First-principles data

r2SCAN+rVV10 with HSE06 band edges predicts that a cubic TaN (100) contact on cubic BN (110) (remark: this method failed a lab check: a barrier's change between two metals on one substrate) has an electron barrier height of 3.42 eV and a hole barrier height of 2.38 eV. r2SCAN+rVV10 with HSE06 band edges gives a bcc Cr (110) contact on cubic GaSb (110) (remark: this method failed a lab check: a barrier's change between two metals on one substrate) an electron barrier height of 0.285 eV and a hole barrier height of 0.330 eV.